First-principles data

ZrNbN2 (Pmma)
functional: SevenNet-0 (machine-learned potential)
heat of formation: -1.4 eV per atom

PdGeS4 (P2/m)
functional: DFT (r2SCAN)
remark: doubtful: it includes the strain energy of another functional's geometry
heat of formation: -0.3 eV per atom

BaSbO3 (C2/m)
functional: DFT-PBEsol
heat of formation: -2.1 eV per atom

Rb2BiSbO4 (C2)
functional: MS0
heat of formation: -1.5 eV per atom

CaGeS2 (Pm)
functional: DFT (r2SCAN)
heat of formation: -1.3 eV per atom

Ti3IrRh2 (P4/mmm)
functional: vdW-DF-cx
remark: doubtful: it includes the strain energy of another functional's geometry
heat of formation: -0.8 eV per atom

GaAlP2 (P2/m)
functional: PET-OMAD-S (machine-learned potential)
heat of formation: -0.3 eV per atom

NbAuAl2 (P4/mmm)
functional: hybrid DFT (HSE06)
heat of formation: -0.5 eV per atom

MgPt3O6 (Cmmm)
functional: DFT-PBEsol
heat of formation: -1.1 eV per atom

In2Ga2AlAs5 (Imm2)
functional: DFT-PBEsol
heat of formation: -0.3 eV per atom

PdNiSn (P4_2/mmc)
functional: hybrid DFT (HSE06)
heat of formation: -0.3 eV per atom

La2RuLi3 (R-3m)
functional: SevenNet-0 (machine-learned potential)
heat of formation: -0.1 eV per atom

LiTaIrIn (F-43m)
functional: DFT (LDA)
heat of formation: -0.4 eV per atom

Be2Zn3CdS4Te2 (P1)
functional: r2SCAN+SOC
heat of formation: -0.8 eV per atom

SrCu2SiAs (I4mm)
functional: hybrid DFT (HSE06)
heat of formation: -0.5 eV per atom

MgPd2Ga (Fm-3m)
functional: r2SCAN-L
heat of formation: -0.7 eV per atom

Pb2AlNbO6 (Fm-3m)
functional: DFT (r2SCAN)
heat of formation: -2.4 eV per atom

Pb3P4 (P-43m)
functional: DFT-PBEsol
heat of formation: 0.4 eV per atom

Mg2Zn2SeS3 (C2)
functional: PET-OMAD-S (machine-learned potential)
heat of formation: -1.1 eV per atom

La3LuCu4O4 (I4mm)
functional: optPBE-vdW
heat of formation: -2.0 eV per atom

HfZr3C2N2 (Pmmm)
functional: r2SCAN+SOC
heat of formation: -1.6 eV per atom

Ti2CrN (R-3m)
functional: DFT (LDA)
remark: doubtful: it includes the strain energy of another functional's geometry
heat of formation: -0.9 eV per atom

Au2ZnAsS4 (I-42m)
functional: hybrid DFT (HSE06)
heat of formation: -0.1 eV per atom

Mn3ZnN antiperovskite
functional: DFT (LDA)
heat of formation: -0.4 eV per atom

AgCuZnSiS4 (I-4)
functional: PET-OMAD-S (machine-learned potential)
heat of formation: -0.5 eV per atom

YSbSe (I4/mmm)
functional: hybrid DFT (HSE06)
heat of formation: -1.5 eV per atom

HfTa2N (P4/nmm)
functional: hybrid DFT (HSE06)
heat of formation: -0.9 eV per atom

In3Ga2As5 (Imm2)
functional: hybrid DFT (HSE06)
heat of formation: -0.4 eV per atom

HfTa2Pt2S10 (C2/m)
functional: TM
remark: doubtful: it includes the strain energy of another functional's geometry
heat of formation: -0.9 eV per atom

YNi4Ga (Cmmm)
functional: optB88-vdW
remark: doubtful: it includes the strain energy of another functional's geometry
heat of formation: -0.5 eV per atom

BaSrAuZn (R3m)
functional: r2SCAN+D3(BJ)-ATM
heat of formation: -0.5 eV per atom

Ca2BiSb2 (Immm)
functional: TM
remark: doubtful: it includes the strain energy of another functional's geometry
heat of formation: -0.7 eV per atom